Simulation summary

DFT (PBEsol) predicts that a neutral H interstitial in Cu8Sb (I4/mmm) (27-atom cell) has a density of states N(E) averaged over approximately E$_{F}$ ± 0.4 eV of 0.300 states/eV per atom.

r²SCAN+SOC gives ZrWTi$_{3}$C$_{5}$ (R3m) a density of states N(E) averaged over approximately E$_{F}$ ± 0.4 eV of 0.245 states/eV per atom.

DFT (PBEsol) gives the neutral Sr vacancy in SrAl$_{3}$Si (I4mm) (45-atom supercell) a density of states N(E) averaged over approximately E$_{F}$ ± 0.4 eV of 0.355 states/eV per atom.

DFT (PBEsol) predicts that Mg$_{3}$Pd$_{2}$AuGa$_{3}$ (P$\bar{6}$2m) (remark: doubtful) has a density of states N(E) averaged over approximately E$_{F}$ ± 0.4 eV of 0.307 states/eV per atom.

r²SCAN+D3(BJ) gives the neutral S vacancy (site 1 of 10) in Nb$_{4}$MoS$_{10}$ (R3m) (45-atom supercell) a density of states N(E) averaged over approximately E$_{F}$ ± 0.4 eV of 0.529 states/eV per atom.

DFT (PBEsol) gives NiAg$_{2}$Cu$_{2}$Ir$_{2}$ (Cm) a density of states N(E) averaged over approximately E$_{F}$ ± 0.4 eV of 1.127 states/eV per atom.

optB88-vdW predicts that CoIrGeSi$_{3}$ (Cm) has a density of states N(E) averaged over approximately E$_{F}$ ± 0.4 eV of 0.345 states/eV per atom.

HSE06 hybrid DFT gives V$_{9}$Se$_{8}$ (P1) a density of states N(E) averaged over approximately E$_{F}$ ± 0.4 eV of 0.318 states/eV per atom.